Calculated properties

We ran hybrid DFT (HSE06) on Hf on Si's site near the interface of monoclinic HfO2(001) on amorphous SiO2 (within a-SiO2, 1.6 Å beyond interface 2, first shell of 4 O) (remark: one site in one model; one charge is only metastable; includes a wider rearrangement of the stack; not converged with the cell's size; this method missed its lab check; includes rebonding) and found that its vertical -2→-1 transition level above the VBM of monoclinic HfO2 is 4.81 eV, its Franck-Condon relaxation energy in charge state -1 after the vertical transition from -2 is 0.92 eV and its ΔQ (-1/-2) is 5.5 amu^½ Å.
When a C atom (bonded to 3 H and Si; one of 3 alike) of intact adsorbed SiMe3(NMe2) on clean (010) surface of β-Ga2O3 (adsorbed at a surface density of 0.73 × 10¹⁴ per cm²) is calculated with PBEsol ΔSCF on r2SCAN+rVV10 geometries (remark: its lab check passed, but had no case like this; the surface is metastable, as it has a lower form), the BE(C 1s) relative to E_vac of the surface prior to adsorption (single-line experimental calibration) is 290.10 eV.
When a Zn atom (bonded to 5 O; to 4 O without the defect; 3.30 Å from the defect) at interstitial H (charge +1; as a hydroxyl; nearest metals Ga at 2.4 Å, Zn at 2.5 Å, Ga at 3.0 Å, Ga at 3.1 Å and Ga at 3.2 Å) in a-Ga-Zn-O (cation ratio Ga:Zn = 5:1) is calculated with LAK on r2SCAN geometries (remark: such values missed their lab check; a learned potential made the glass), the QCC C_Q for Zn-67 is 23.1 MHz.
When rock salt Al0.75Sc0.25N with Mg on 2.08% of the cation sites and Hf on 2.08% of the cation sites (stress-free, one quasi-random Al34Sc12HfMgN48 cell) is calculated with DFT (LDA) (remark: the same calculation in HSE06 missed its lab check), the computed bandgap (counting any defect levels) is 1.45 eV.
When a freestanding 1-nm-diameter nanowire oriented along the [0001] direction of TaSi2 in P6_222 (36 atoms per unit cell, composition Ta12Si24) is calculated with RPBE on rescaled r2SCAN geometries (remark: partly reconstructed from the ideal cut), the g(EF), electronic density of states per atom at the Fermi level is 0.272 states/(eV atom).
We ran HSE06 ΔSCF on r2SCAN+rVV10 geometries on a Si atom (bonded to 4 O) of intact adsorbed Si(OEt)4 on bare Ge(100) p(2×2) surface with tilted dimers (adsorbed at a surface density of 0.78 × 10¹⁴ per cm²) (remark: its lab check passed, but had no case like this) and found that its BE(Si 2p3/2) relative to E_vac of the surface prior to adsorption (single-line experimental calibration) is 107.85 eV.
We ran PBEsol on rescaled r2SCAN geometries on the V_Si–Cl complex in Mo3Si in Pm-3n (Cl coordinated by 12 Mo, vacancy formation energy included, Cl from HCl releasing H2, removed Si referenced to elemental Si) (remark: not checked against measurements) and found that its energy of solution ΔE_sol (ZPE not included) is 5.77 eV and its solution energy including r2SCAN zero-point energy is 5.75 eV.
We ran HSE06 on r2SCAN geometries on an O atom (bonded to 2 Ga and 1 Zn; 3.09 Å from the defect) at interstitial H (charge +1; as a hydroxyl; nearest metals Ga at 2.3 Å, Ga at 2.3 Å, Zn at 2.4 Å, Ga at 2.7 Å and Zn at 3.0 Å) in amorphous Ga-Zn oxide (Ga:Zn = 1:1) (remark: such values missed their lab check; a learned potential made the glass; includes a lasting rearrangement of the glass) and found that its ¹⁷O C_Q is 5.78 MHz.
We ran r2SCAN+rVV10 on Sr-doped rock-salt CaO (8 Sr replacing Ca in 16 formula units) (one SQS supercell relaxed to zero stress, P1 symmetry) (remark: not checked against measurements) and found that its fractional contribution of oxygen to the valence band edge is 0.94, its fractional contribution of strontium to the valence band edge is 0.06, its relative contribution of Sr orbitals to the CB edge is 0.56 and its relative contribution of Ca orbitals to the CB edge is 0.42.
When m-ZrO2 (P21/c) with 3.12% N and 3.12% Cl on the anion sublattice (unstrained Zr32O60N2Cl2 supercell) is calculated with r2SCAN+rVV10, the direction-averaged clamped-strain static permittivity is 20.4, the smallest eigenvalue of the static εr tensor at zero strain change is 17.0, the intermediate principal clamped static permittivity ε^S is 21.3 and the largest principal static dielectric constant at fixed strain is 22.9.
We ran optB86b-vdW on a bilayer of GaSe-type Ga2SSe (Se-Ga-Ga-S from the bottom) on GaSe-type Ga2SSe (S-Ga-Ga-Se from the bottom) sliding from AbbA BaaB to AbbA CbbC stacking (stacking sequence read from the bottom up, capital letters denote anions) (remark: not checked against measurements; sensitive to the choice of valence shells) and found that its interlayer binding energy (in AbbA BaaB stacking) is 19.02 meV/Å², its E_barrier for interlayer sliding out of AbbA BaaB stacking is 13.76 meV per unit cell, its sliding barrier per area (out of AbbA BaaB stacking) is 1.171 meV/Å², its barrier to slide out of AbbA CbbC stacking is 11.47 meV per unit cell and its peak interlayer shear stress (out of AbbA BaaB stacking) is 263 MPa.
We ran hybrid DFT (HSE06) on P21/c Hf0.5Zr0.5O2 co-doped with 6.25% Y on the cation sublattice and 3.12% Cl on the anion sublattice (unstressed, disorder represented by a single Hf15Zr15Y2O62Cl2 quasirandom cell) (remark: not checked against measurements) and found that its shortest lattice parameter of the pseudocubic cell is 5.171 Å, its median of the three pseudocubic lattice parameters is 5.262 Å and its largest pseudocubic lattice parameter is 5.298 Å.
We ran DFT (r2SCAN) on an O atom (bonded to 4 Zn; 3.96 Å from the defect) at interstitial H (charge -1; as a hydroxyl; nearest metals Zn at 2.4 Å, Zn at 2.5 Å, Zn at 2.5 Å, Ga at 2.5 Å and Zn at 2.9 Å) in amorphous In-Ga-Zn oxide (In:Ga:Zn = 1:1:2) (remark: such values missed their lab check; a learned potential made the glass; it may ionize in a larger cell; metals trap two of the electrons, and in HSE06 such forms are almost never as stable as charge +1) and found that its ¹⁷O C_Q is -1.96 MHz and its EFG asymmetry parameter η is 0.86.
When Si2H6* → SiH3SiH2* + H*, Ru(10-15), 2.4 Me-amd nm⁻² precoverage (1.69 nm² cell, Me-amd: N,N'-dimethylacetamidinate) is calculated with harmonic transition-state theory on RPBE//rev-vdW-DF2 (remark: an adsorbate has partly split; an adsorbed state may be short-lived; it may split as it lands), the log10 k_fwd (s⁻¹) at 200 °C is 13.0, the log10 k_fwd (s⁻¹) at 300 °C is 13.1 and the log10 k_fwd (s⁻¹) at 400 °C is 13.1.
When gaseous IrBr(CO)2 (name: bromodicarbonyliridium) is calculated with binary-encounter-Bethe (BEB) theory on G0W0 levels//ωB97X-D3(BJ) (remark: not checked against measurements), the total electron-impact ionization cross section at the peak is 16.0 Å² and the electron ionization (EI) cross-section peak energy is 77 eV.
We ran r2SCAN ΔSCF on r2SCAN+rVV10 geometries on a Si atom (in Cl5Si2; bonded to 2 Cl and Si, and to O of the surface) of the adsorbed product of the step O-H* + Si2Cl6 → O-Si(SiCl3)Cl2* + HCl (SiCl3 = trichlorosilyl) on hydroxylated anatase TiO2 (001) facet with 4.7 singly coordinated OH groups per nm² (adsorbed at a surface density of 0.78 × 10¹⁴ per cm²) (remark: its lab check passed, but had no case like this; the real surface's full reconstruction is left out; the product may have lower forms) and found that its BE(Si 2p3/2) relative to E_vac of the surface prior to adsorption (single-line experimental calibration) is 107.75 eV.
When thermal ALD of NiAl on Al-terminated NiAl(100) from Ni(EtCp)2, then AlH3(N(CH3)3) (doses: 10 Pa for 2 s then 100 Pa for 10 s, with 5 s purges) is calculated with a mean-field microkinetic model on r2SCAN+rVV10//rev-vdW-DF2 (worse than guessing on published processes) (remark: this model missed its lab check; the model has no sink for the precursor's carbon, so any that stays limits growth; the cycles deposit an excess of the co-reactant's metal, off the film's composition, with solid Al4C3 favoured; the co-reactant alone keeps depositing its own metal), the net number of Al atoms deposited per unit area per cycle at 400 °C is 8.3e+06 atoms/nm² and the net number of Ni atoms deposited per unit area per cycle at 400 °C is 0.29 atoms/nm².
We ran hybrid DFT (HSE06) on wurtzite Al0.67Sc0.33N with Ca on 4.17% of the cation sites and Hf on 4.17% of the cation sites (stress-free, one quasi-random Al28Sc16Hf2Ca2N48 cell) and found that its static relative permittivity εr normal to c at constant strain is 9.58 and its static dielectric constant along c at fixed strain is 13.36.
When the reaction CH3C(O)O* → CH2C(O)O* + H* on Pt(111) is calculated with rev-vdW-DF2 (remark: this method missed its lab check), the reaction barrier measured from the adsorbed reactant is 1.46 eV.
When the reaction Zr* + 4 F* + CH4(g) → Zr vacancy + ZrF3(CH3)(g) + HF(g) at a top Zr atom (originally bonded to 6 F; already out on the surface, 6.4 Å from its lattice site) on fluorine-terminated m-ZrO2(-111) with a F surface density of 18.0 nm⁻² (reconstructed surface, 1.33 nm² cell) is calculated with HSE06-D3(BJ)//r2SCAN+rVV10 (remark: r2SCAN+rVV10 missed its lab check on which materials etch; the surface has many rebuilt forms, and lower ones may exist; the surface is metastable, as it has a lower form), the overall reaction energy, normalised to the number of atoms removed is 4.72 eV.
When a Si atom (bonded to 4 N at 1.69 to 1.90 Å; 4.9 Å from the defect's centre; 2.4 Å into the amorphous Si3N4 from the interface) at a Si dangling bond (backed by three N) with Al in place of the Si (charge 0; 1.8 Å into the amorphous Si3N4 from the interface) in a stack of SiO2/Si3N4 is calculated with r2SCAN ΔSCF on HSE06 geometries (remark: atoms' shifts narrowly missed their lab check; one small model of the interface; the frozen core made Si's shifts 12% too large in test molecules), the Si 2p chemical shift relative to the same atom in the absence of the defect is 0.00 eV.
We ran HISS + one-dimensional multiphonon theory with HSE06 coupling on an As dopant on an O site in cubic In2O3 (spin state with total moment 1 μB for defect charge +2 and 0 μB for defect charge +1) (remark: it has rearranged away from the named sites; one charge is never the lowest (negative U); other routes probably dominate; such values missed their lab check badly, and real capture can be far faster) and found that its σn(T = 300 K) for direct multiphonon capture of an electron at a defect of charge +2 is 4.8e-16 cm².
When a surface Ta atom (bonded to 5 N, and to N of the adsorbate; 0.6 Å below the adsorbate-free surface's top heavy atom; one of 2 alike) beside intact adsorbed SiH(NMe2)3 on bare cubic TaN(100), distorted (coverage 0.65 per nm²) is calculated with r2SCAN ΔSCF on r2SCAN+rVV10 geometries (remark: its lab check passed, but had no case like this; the thin slab distorts; the surface is metastable, as it has a lower form; the slab is probably too thin, so it may be 0.4 eV off; its calibration, in a metal, may not carry over), the Ta 4f7/2 BE (vs. EF, one-point calibration to experiment) is 23.80 eV.
We ran PBEsol ΔSCF on r2SCAN+rVV10 geometries on a C atom (in C8H19N2Ta; bonded to N and 3 C) of the adsorbed product of the step O-H* + O-Ta(NtBu)(NEt2)2* → (O)2Ta(NtBu)(NEt2)* + HNEt2 (earlier: Ta(NtBu)(NEt2)3 binds at O-H and loses NEt2 as HNEt2) on InGaZnO4 (amorphous, 6.9 surface OH per nm²) (adsorbed at a surface density of 0.86 × 10¹⁴ per cm²) (remark: not checked against measurements; one small patch, and a learned potential made the glass; the surface is metastable, as it has a lower form; the product may have lower forms) and found that its core-level C 1s binding-energy shift (relative to C bonded to N and 3 C in gaseous Ta(NtBu)(NEt2)3) is -0.80 eV.